First-principles data

DD-PBE0 run on F dopant at the O site of amorphous In-Zn-O with cation ratio In:Zn = 1:1, E_F − E_CBM = 0, vs. ½F₂ and ½O₂ (remark: a learned potential made the glass; not checked against measurements; some sites trap no further electrons) finished: SD of E_form over sites (charge state +1) = 0.30 eV
HISS run on an O vacancy holding one H in amorphous In-Ti oxide (In:Ti = 5:1), Fermi level at the conduction band minimum, against ½O2 and ½H2 (remark: a learned potential made the glass; not checked against measurements; single trapped electrons weren't searched, and may be lower in hybrids) finished: SD of E_form over sites (charge state +1) = 0.36 eV
DD-PBE0 run on interstitial H in amorphous In-Ta oxide (In:Ta = 5:1), Fermi level at the conduction band minimum, against ½H2 (remark: a learned potential made the glass; not checked against measurements; single trapped electrons weren't searched, and may be lower in hybrids) finished: SD of E_form over sites (charge state +1) = 0.22 eV, site-to-site standard deviation of the defect formation energy (q = -1, hydride only for q = -1) = 0.33 eV